ZrNiIr2 in P4/mmm, 193Ir Mössbauer spectrum by DFT-r2SCAN -> quadrupole splitting (Ir) 2.04 mm/s, field gradient Vzz (Ir) 13.0 ×10²¹ V/m², field gradient's asymmetry (Ir) 0.30